Simulation summary

With MS1, we obtain for trigonal NbSnS2Se2 [P-3m1] a mean density of states in a window of roughly ±0.4 eV centred on EF of 0.293 states/eV per atom.
Calculations on a Ga-for-Co substitution (12-fold site) in triclinic Co4Al5Si [P-1] (1 out of 12) with DFT-r2SCAN yield a lattice parameter a of 4.004 Å, a b of 5.519 Å, a c lattice constant of 6.340 Å, an average nearest-neighbor distance at the 12-coordinate dopant site of 2.623 Å and a relative change in mean atomic volume of 2.317 %.
Calculations on Ga2GeS [I-42d] with DFT-r2SCAN yield a mean atomic volume of 22 Å3/atom.
Calculations on a neutral P vacancy in triclinic SrLa2P2N6 [P-1] (vs. pure elements, 33 atoms/cell) with PET-OMat-S+D3(BJ) (machine-learned potential) yield a formation energy E_f of 5.0 eV.
With r²SCAN+D3(BJ)-ATM, we obtain for a (101) slab of tetragonal Mg2TiAu3 [P4/mmm] (film thickness 6.0 Å) an E_vac − EF of 3.8 eV.
With DFT-r2SCAN, we obtain for a (001) slab of tetragonal Mg2Sc2Co [I4/mmm] (film thickness 10.0 Å) a net spin moment of 0.2 μB per atom.
Calculations on a Ge-for-vanadium substitution in scheelite-type yttrium orthovanadate (doped with 25% germanium) with DFT-r2SCAN yield a lattice parameter a of 5.035 Å, a c lattice constant of 11.19 Å, an average nearest-neighbor distance at the 4-coordinate dopant site of 1.766 Å and a relative change in mean atomic volume of 0.164 %.
With HSE06+SOC, we obtain for a Sb-for-Cd substitution (site 3 of 4) in monoclinic MgCd2STe2 [Cm] (1 out of 12) a computed largest gap near EF of 0.694 eV, a computed electronic gap between occupied and empty levels of 0.694 eV, a total magnetic moment per cell of 0.983 μ_B, a largest local spin magnetic moment μ_spin of 0.441 μ_B and a largest absolute orbital contribution to an atom's magnetic moment of 0.034 μ_B.
With DFT (LDA), we obtain for a (0001) slab of rhombohedral MgCu2Zn4 [R-3m] (film thickness 12.4 Å) a mean density of states in a window of roughly ±0.2 eV centred on EF of 0.294 states/eV per atom.
Calculations on a neutral Ta vacancy (13-fold site) in tetragonal Ta5Sb4 [I4/m] (27-atom supercell) with WC yield a mean density of states in a window of roughly ±0.4 eV centred on EF of 0.487 states/eV per atom.
With DFT-HSE06, we obtain for an Al-for-Zn substitution (5-fold site) in tetragonal Ca2Pt4Zn3Sn [P-4m2] (1 out of 12) a mean density of states in a window of roughly ±0.4 eV centred on EF of 0.284 states/eV per atom.
With mBEEF, we obtain for rhombohedral Ta6Nb6Pd3Pt [R3] (remark: doubtful: it includes the strain energy of another functional's geometry) an excess enthalpy over a mechanical mixture of R32 Ta3Nb3Pt2 and R32 Ta3Nb3Pd2 of -0.365 meV per atom.
Calculations on monoclinic NaCoNi2O6 [C2/m] with DFT-r2SCAN yield a computed minimum direct band gap of 1.282 eV.
With DFT-HSE06, we obtain for trigonal Mn2Ga2Si [P-3m1] a computed Eg of 0.0 eV.
Calculations on a (11-20) slab of hexagonal Hf4C2SiGe [P-6m2] (film thickness 4.9 Å) with DFT-PBEsol yield a mean density of states in a window of roughly ±0.2 eV centred on EF of 0.723 states/eV per atom.
With MACE-MPA-0 (machine-learned potential), we obtain for tetragonal UMn4P2 [P4_2/mnm] (remark: without LO-TO splitting) a top zone-centre optical mode of 367 cm⁻¹.